[DFT (r2SCAN)] Ba2ZnO3 [C2/c]: net magnetic moment = 0.00 μB per atom
[DFT (r2SCAN)] Ca2MnTaO6 [P21/m]: net magnetic moment = 0.00 μB per atom
[DFT (r2SCAN)] Ca4Zn2N [I41/amd]: net magnetic moment = 0.00 μB per atom
[r2SCAN+rVV10] cubic boron arsenide [F-43m]: net magnetic moment = 0.00 μB per atom
[DFT (r2SCAN)] stannite copper cadmium germanium sulfide: net magnetic moment = 0.00 μB per atom
[hybrid DFT (HSE06)] Y4CuTe3 [Cmmm]: net magnetic moment = 0.00 μB per atom
[DFT (r2SCAN)] Ti2Mo [I4/mmm] (remark: the magnetic order is undecided): net magnetic moment = 0.29 μB per atom
[DFT (r2SCAN)] KScGe2O6 [C2/c]: net magnetic moment = 0.00 μB per atom
[hybrid DFT (HSE06)] potassium perchlorate (KClO4) [F-43m]: net magnetic moment = 0.00 μB per atom
[HSE06+D3] KInO2 [R-3m]: net magnetic moment = 0.00 μB per atom
[DFT (r2SCAN)] AgNpSe2 [P21/c]: net magnetic moment = 1.00 μB per atom
[DFT (r2SCAN)] Cu2Al2TeSe3 [C2]: net magnetic moment = 0.00 μB per atom
[DFT (r2SCAN)] Pu6In2C [Fm-3m]: net magnetic moment = 3.81 μB per atom
[DFT (r2SCAN)] La3Cu2Sn7 [Cmmm]: net magnetic moment = 0.00 μB per atom
[r2SCAN+U] LiVSi2O6 [C2/c]: net magnetic moment = 0.00 μB per atom
[r2SCAN+U] NaRu2V3O12 [P-1]: net magnetic moment = 0.00 μB per atom